Calculated properties

We ran rev-vdW-DF2//r²SCAN+rVV10 on the etch step F2(g) → 2 F (each on 1 Si) (F2 breaking its F-F bond) on β-Si3N4(0001) (clean surface) (1.50 nm² supercell) (remark: not checked against measurements; the surface is metastable, as it has a lower form) and found that its energy of reaction (infinitely separated reactants to product) is -8.38 eV.
When one impact of a neutral 50 eV Ar atom on α-quartz SiO2(0001) with 9.7 geminal silanols per nm² after 9.7 OH per nm² were exchanged for Cl (normal incidence, impact parameters 1.93 Å to Cl (0.7 Å above the surface) and 0.54 Å to O (1.4 Å below), slab at 0 K, depth measured from the topmost host atom, positive inward) is calculated with r²SCAN molecular dynamics (remark: one trajectory, not a mean), the kinetic energy of the target slab 26.5 fs into the simulation is 2.74 eV, the kinetic energy of the target slab 30.4 fs into the simulation is 11.19 eV, the kinetic energy of the target slab 78.4 fs into the simulation is 17.75 eV, the kinetic energy of the target slab 226.3 fs into the simulation is 9.92 eV, the kinetic energy of the target slab 423.1 fs into the simulation is 5.50 eV and the kinetic energy of the target slab 588.7 fs into the simulation is 3.67 eV.
When Zr on the Y site paired with F on the O site in bixbyite yttria (charge -1, spin 1/2, on the Y site with 6 O at a mean 2.28 Å, about C1 symmetry, nucleus: Y with 6 O at 2.24 to 2.38 Å, 3.71 Å from the atom with the most spin) is calculated with PBEsol on HSE06 geometries (remark: hardly checked against measurements for such a metal; the orbital term is left out, and may be large; the isotropic part lacks core polarization), the ⁸⁹Y isotropic hyperfine coupling constant is -22.2 MHz and the axial component b of the ⁸⁹Y hyperfine tensor (where A∥ = a + 2b) is -2.72 MHz.
We ran r²SCAN on HSE06 geometries on Na on Zn's site next to S on O's site in wurtzite ZnO in P63mc (charge 0, spin 1/2, about C3v symmetry) (remark: this charge is never the stable one) and found that its total spin-up minus spin-down population of the Na atoms is 0.01 electrons, its total spin-up minus spin-down population of the O atoms is 0.50 electrons, its total spin-up minus spin-down population of the S atoms is 0.39 electrons and its total spin-up minus spin-down population of the Zn atoms is 0.10 electrons.
We ran hybrid DFT (HSE06) on a W interstitial in monoclinic hafnia (M_tot = 0 μ_B at q = +2, M_tot = 1 μ_B at q = +1) (remark: such energies were too low in their lab check) and found that its Eem^vert (e⁻ capture, initial q = +2) is 0.42 eV and its vertical photoionisation energy for electron release from charge state +1 is 3.10 eV.
When a polar-face SiO2/4H-SiC structure with one C atom near the interface replaced by B (at a depth of 1.3 Å in 4H-SiC, measured from interface 1 between its Si face (0001) and SiO2) is calculated with hybrid DFT (HSE06) (remark: one site in one model; this method missed its lab check), the 0/-1 CTL referenced to the 4H-SiC VBM is 0.67 eV.
When the etch step (*Ge)SiF3 → *GeF + SiF2(g) (SiF2 leaving) on H/Ge(111) at a coverage of one H on every top-layer Ge atom (1.25 nm² supercell) is calculated with transition-state theory on RPBE//r²SCAN+rVV10 (remark: r2SCAN+rVV10 missed its lab check on barriers; the products lie above the transition state; the saddle may be that of another motion), the common logarithm of the barrier-crossing rate coefficient in s⁻¹ at 25 °C is -24.9, the common logarithm of the barrier-crossing rate coefficient in s⁻¹ at 250 °C is -8.1 and the common logarithm of the barrier-crossing rate coefficient in s⁻¹ at 600 °C is 0.9.
We ran PBEsol on r²SCAN geometries on substitutional Be in gold (Au) in Fm-3m (remark: not checked against measurements) and found that its heat of solution of Be from bulk beryllium is 0.25 eV.
We ran r²SCAN+rVV10 on rescaled r²SCAN geometries on S migration by the interstitial mechanism in AuAl2 in Fm-3m (at rest S takes a site of Au and pushes that atom out) (remark: not checked against measurements; the lowest interstitial has a host atom off its site, which may take a high barrier to reach; in the undisturbed crystal it would dissolve less, bind to vacancies more strongly and perhaps move faster) and found that its activation barrier for 3D migration neglecting zero-point vibrational energy is 0.82 eV and its activation energy for three-dimensional migration including r2SCAN zero-point energy is 0.83 eV.
We ran DFT (r2SCAN) on a Zn atom (neighbours O at 1.95, 1.95 and 2.02 Å; H at 1.68 Å; nearest metal Zn at 3.02 Å; 1.68 Å from the defect) at an O vacancy holding two H (charge 0; as two H on metals; the missing O was bonded to 2 In and 2 Zn; nearest metals Zn at 1.9 Å, In at 2.2 Å, In at 2.5 Å, Zn at 2.7 Å and Zn at 3.6 Å) in amorphous In-Zn oxide (In:Zn = 1:5) (remark: not checked against measurements; a learned potential made the glass; with the core hole its sign may differ) and found that its Zn 1s XPS binding energy shift (initial-state approximation) referenced to the mean of all Zn sites in the defect-free film is 0.40 eV and its Zn 1s BE shift (initial state only, same atom, defective minus pristine) is 0.59 eV.
When CH2OH* → HCHO* + H* on Si-terminated ZrSi2(021) (c < a < b) is calculated with rev-vdW-DF2 (remark: not checked against measurements), the reaction energy for separately adsorbed reactants and products is -0.42 eV.
We ran ωB97M-V/SMD//B3LYP-D4 on the second intermediate formed when OH⁻ cleaves the Si-Si bond of Si(SiH3)2(OH)-SiH3 (cluster model of silicon) in water (2 further explicit waters, etchant at 1 mol/L, associative path; at this point: with the bond broken and a new group on the center) and found that its IAO atomic charge at the Si centre is 1.04 e and its IAO charge q(Si) of the leaving atom is -0.25 e.
We ran r²SCAN+rVV10 on the clean HfN(100) surface after uptake of 19.6 F atoms/nm² (surface unit cell of 0.81 nm²) (remark: a rebuilt layer, which a real surface needn't reach; the slab may be too thin) and found that its pre-modification mean Bader charge of surface Hf that becomes bonded to 1 added F is 2.02 e, its mean Bader charge of surface Hf bonded to 1 added F, after modification is 2.33 e, its ⟨d(Hf–N)⟩ of the intact back bonds before modification for surface Hf bonded to 1 of the added F atoms is 2.248 Å and its mean Hf–N back-bond length after modification, intact back bonds of surface Hf bonded to 1 added F is 2.249 Å.
When substitutional Zn paired with substitutional Te in c-silicon (charge +1, spin 1/2, about Cs symmetry, nucleus: Si with 4 Si at 2.35 to 2.36 Å, 3.79 Å from the atom with the most spin, mean of 2 alike) is calculated with r²SCAN on HSE06 geometries (remark: probably depends on the cell's size; the isotropic part lacks core polarization), the ²⁹Si Fermi contact term is -6.90 MHz and the axial spin-dipolar term b of the ²⁹Si A-tensor (A∥ = a_iso + 2b) is -2.81 MHz.
When the reaction Si-CH3 + H2S → Si-SH + CH4 of one molecule with one Si-CH3 bond in porous organosilicate glass (SiCOH) with a CH3:Si ratio of 2:3 (Si27C18O45H54 model) (at one 1.84 Å bond picked as typical, with the attacked Si bonded to O at 1.62, O at 1.62, O at 1.64 and C at 1.84 Å, and the leaving C to H at 1.09, H at 1.09, H at 1.09 and Si at 1.84 Å at angles of 111°, 111° and 111° to the bond, with the molecule beside it, before it reacts) is calculated with r²SCAN+rVV10 (remark: the glass is a bond-switching model), the QTAIM charge of the attacked Si center is 3.16 e, the Bader charge on the leaving C atom is -0.78 e, the net Bader charge on the reacting molecule's S is 0.00 e and the Bader charge on the transferred H atom is 0.00 e.
When an extra P atom in amorphous Ru50Ta50 (relaxed from the largest voids, mean over sites) is calculated with DFT (r2SCAN) (remark: a learned potential made the glass), the Bader effective charge of P at the easiest hop's saddle, positive for electron loss is -0.98 e, the volume assigned to phosphorus by Bader partitioning at the transition state of the lowest-activation-energy hop is 15.1 Å³, the local moment on the P atom at the top of the lowest migration barrier is 0 μ_B and the minimum P–neighbour separation at the saddle point of the most facile hop is 2.28 Å.